Computed values

## Ca₂RhO₃ (Immm)
r2SCAN results
energy of formation: -2.4 eV per atom

## Hf5Ge3 (P63/mcm)
r2SCAN+rVV10 results
net moment: 0.0 μB per atom

## Ge₂Te₃ (R3̄)
HSE06 results
calculated least direct gap: 0.82 eV

## PdAu4In2 (Cmmm)
G0W0@r2SCAN results
lifetime of electrons at 2 eV by G0W0: 12.2 fs
inelastic mean free path of electrons at 2 eV by G0W0: 13.7 nm
inelastic mean free path of electrons at 5 eV by G0W0: 3.6 nm
lifetime of holes at 2 eV by G0W0: 13.2 fs
inelastic mean free path of holes at 2 eV by G0W0: 3.4 nm

## CaPtSi₃ (I4mm)
PBEsol results
shear modulus: 46 GPa
Young's modulus: 122 GPa

## DyPt2Si2 (P4/nmm), (112) surface
r2SCAN results
surface energy: 1.3 J/m²

## Rb₂S₃ (Cmc2₁)
r2SCAN, of the electrons alone, at long wavelengths results
birefringence: 0.309
refractive index: 1.913

## ScTiNi₂Sn₂ (R3m)
r2SCAN+rVV10 results
shear modulus: 58 GPa
Young's modulus: 151 GPa

## Sr₂CdWO₆ (P2₁/c)
HSE06 results
calculated least direct gap: 4.84 eV
density: 6.91 g/cm³
energy above competing phases: -18 meV/atom

## AlGeTe₃ (P3̄1m)
r2SCAN+D4 results
lowest optical vibration at Γ: 63 cm⁻¹
highest vibration at Γ, with the longitudinal shift: 301 cm⁻¹
static permittivity across the layers: 6.52

## ScRu₃Al₂ (Cmmm)
PBEsol results
shear modulus: 81 GPa
Young's modulus: 212 GPa

## Ni₃Te₂ (100) surface (P2₁/m)
r2SCAN+rVV10 results
surface energy: 0.5 J/m²

## CaMn2O4 (Pbcm)
r2SCAN+U results
largest atomic moment: 3.30 μB
magnetisation: 0.00 T
lead of parallel spins over the best other order: -33 meV per magnetic atom
experiment: ordered moment = 3.6 μB (orthorhombic, for Mn, 4.2 K)

## WNi₆Al (111) surface (P4/mmm), NM calculation
r2SCAN results
work function: 4.8 eV

## TiCu₄Ag (F4̄3m)
r2SCAN results
density: 8.63 g/cm³
energy above competing phases: 39 meV/atom
cohesive energy: 3.89 eV/atom
states at Fermi level: 0.82 per eV per atom

## CaGeSe₂ (101̄1) surface (R3̄m)
r2SCAN+rVV10 results
surface energy: 0.5 J/m²

## CaNb₂N₃ (P6₃/mcm)
r2SCAN results
density: 6.52 g/cm³
energy above competing phases: 15 meV/atom
cohesive energy: 6.25 eV/atom
states at Fermi level: 0.04 per eV per atom

## WC-type VN
r2SCAN results
spin polarisation of the current, negative for the minority spin: 0.00 %
lowest plasma frequency of any direction: 1.49 eV
highest plasma frequency of any direction: 1.69 eV
resistivity times mean free path: 62.5 10⁻¹⁶ Ω m²
resistivity times mean free path, along the best axis: 57.5 10⁻¹⁶ Ω m²
resistivity times mean free path, along the worst axis: 75.7 10⁻¹⁶ Ω m²

## Tb₂Se₃ (Pnma)
HSE06 results
remark: 4f levels left out
calculated least direct gap: 0.96 eV
calculated band gap with spin-orbit coupling: 0.89 eV

## HgCd3Te4 (P-43m)
r2SCAN results
energy of formation: -0.5 eV per atom

## Lu₂BeO₄ (Pnma)
DD-RSH-CAM with spin-orbit coupling results
calculated band gap: 7.3 eV

## HoNi5B2 (Immm)
r2SCAN results
resistivity at 300 K: 16 μΩ cm

## CeCr(BO₃)₂ (R3̄)
r2SCAN+U results
volume: 11 Å³ per atom

## ZnCN₂ (I4̄2d)
an optimally tuned hybrid (PBE-based, with a spin-orbit correction) results
calculated excess of the least direct gap over the band gap, by the optimally tuned hybrid: 0.42 eV